Computed values

the gas-phase reaction Al(CH3)F2 → AlF + CH3F by rev-vdW-DF2//PBE0-D3(BJ) (remark: the same calculation in ωB97M-V missed its lab check on main-group barriers) -> activation enthalpy ΔH‡ at 298 K, one step 380.3 kJ mol⁻¹
H/4H-SiC(0001) (1 ML, atop Si), surface Si atom (bonded to 3 C, and to C of the adsorbate; level with the adsorbate-free surface's top heavy atom) beside reacted CF2 (turned into CHF2 (with H from the slab, on Si)), θ = 1.02 nm⁻² by r2SCAN on r2SCAN+rVV10 geometries (remark: other products may be lower) -> Bader charge on Si in the ground state 2.74 e, atoms-in-molecules (AIM) charge on Si with the core vacancy present and its charge counted 1.66 e
O on N's site in a stack of monoclinic HfO2(010) between TiN(001) electrodes with 7.5 more O per nm², 4.4 Å deep in the electrode from interface 1, site with 6 Ti nearest neighbours, areal density 9.4×10¹³ cm⁻² by PBEsol (remark: one site in one model; only its sign was checked against measurements) -> electron Schottky barrier shift (positive if the effective work function rises) -0.03 eV
gas-phase dissociative electron attachment e⁻ + AlMe2 → AlMe + CH3⁻ by PBE0-D3(BJ)//ωB97X-D3(BJ) (remark: not checked against measurements) -> E_th (thermochemical, 0 K) 2.05 eV
diamond cubic Si, W interstitial defect, charge +1, spin 1/2, about C3v symmetry, nucleus: Si with 4 Si at 2.34 to 2.35 Å, 4.84 Å from the atom with the most spin by HSE06 (remark: sensitive to the k-mesh) -> local spin population from Voronoi analysis 0.055 electrons, site-projected net spin of s character (PAW sphere) 0.006 electrons, atomic p spin population ρ_p (PAW sphere) 0.026 electrons, d contribution to the site's PAW-sphere spin magnetisation 0.001 electrons
O_i in a-In-Ga-Zn-O (In:Ga:Zn = 2:1:1), site whose q = 0 relaxed structure is a peroxide, cation distances 2.01 Å (Ga) and 2.18 Å (In) for one O, 2.20, 2.21 and 2.60 Å (all In) for the other by HSE06 (relaxed in HSE06) (remark: a learned potential made the glass; not checked against measurements, and a related check on crystals missed; one site in one model) -> correlation energy U including structural relaxation -0.47 eV
the gas-phase dissociative electron attachment e⁻ + AlH2(OH2) → AlH2⁻ + H2O by CCSD(T)//ωB97X-D3(BJ) (remark: not checked against measurements) -> E_th (thermochemical, 0 K) -0.50 eV
amorphous In-Ga-Zn oxide (In:Ga:Zn = 2:3:1), O atom (bonded to 1 In and 2 Ga; 2.40 Å from the defect) at an O vacancy (charge 0; the missing O was bonded to 1 In and 2 Ga; nearest metals Ga at 1.5 Å, Ga at 1.5 Å, In at 2.3 Å, Ga at 2.7 Å and Ga at 3.5 Å) by LAK on r2SCAN geometries (remark: such values missed their lab check; a learned potential made the glass) -> ¹⁷O quadrupole coupling constant (C_Q) 5.19 MHz
gaseous NbMe3⁻, quartet, anion of: trimethylniobium by ωB97M-V//ωB97X-D3(BJ) (remark: the doublet is spin-contaminated, so the true gap may differ much) -> electronic energy of the S = 1/2 state relative to the S = 3/2 state 0.35 eV
intermediate in the gas-phase ligand-exchange reaction InF₃ + BH₃ → InHF₂ + BH₂F, spin multiplicity 1, containing both the breaking and the forming bonds by ωB97X-D3(BJ) -> distance between the B and F atoms that become bonded in the reaction 1.48 Å, Mayer bond order of the B–F bond formed in the reaction 0.74
baddeleyite-type HfO₂, S-for-O substitution, 4e site, 3 Hf + 1 O neighbors, mean distance 2.19 Å by r²SCAN -> closest sulfur–hafnium distance, charge state -2 2.35 Å, Δr(S) from the lattice site, q = -2 1.11 Å
an isolated pair of neutral F and Cu atoms, lowest electronic state found, relative to the separate atoms by scalar-relativistic MP2 (remark: not checked against measurements) -> interatomic potential energy U(r) at r = 0.15 Å 8903.4 eV, interatomic potential energy U(r) at r = 0.2 Å 5045.9 eV, interatomic potential energy U(r) at r = 0.25 Å 3159.2 eV, interatomic potential energy U(r) at r = 0.3 Å 2131.5 eV, interatomic potential energy U(r) at r = 0.35 Å 1451.8 eV, interatomic potential energy U(r) at r = 0.4 Å 990.4 eV
one In atom on free-standing monolayer h-BN with a single N vacancy by RPBE on r2SCAN+rVV10 geometries (remark: not checked against measurements) -> penetration barrier from above, relative to the landing site 5.47 eV, energy barrier for penetration through the sheet from below, measured from the landing site 5.47 eV
α-quartz O₂Si, Ag interstitial defect, overall spin moment 1 μB when the defect charge is 0, 0 μB when it is -1, metastable arrangement when it is 0 by DD-r2SCAN (remark: one charge is never the lowest (negative U); such values missed their lab check) -> free-to-bound emission linewidth at 0 K (electron capture in charge state 0) 0.65 eV, emission bandwidth at 0 K for hole capture by a center of charge -1 0.61 eV
bare Ru(0001), reaction [C2H3O2]* + Ru(cymene)(chd) → [C2H3O2]Ru(cymene)* + chd (Ru(cymene)(chd) = (1,3-cyclohexadiene)(p-cymene)ruthenium) at a full inhibitor layer of acetic acid (bound by AcOH → C2H3O2* + ½ H2; 7.6 per nm²), less one molecule per cell,, 1.57 nm² cell by r2SCAN+rVV10 (remark: a spectator ligand has slipped on or left its metal; an unconfirmed saddle) -> Bader charge of the reacting O atom at the transition state -1.26 e, Bader charge of the reacting Ru atom at the transition state 0.88 e
ordered Ga₀.₁₂₅Al₀.₈₇₅N [Cm, no. 8], In-for-Al substitution, chemically ordered alloy, 2a site, 4 N neighbors, mean bond length 1.90 Å, elemental reservoirs by HSE06 (remark: not checked against measurements) -> defect formation energy at mid-gap 3.69 eV, favored charge state for the Fermi level at the gap center 0.00 e, defect formation energy ΔH_D,q (q = 0, E_F = E_V) 3.69 eV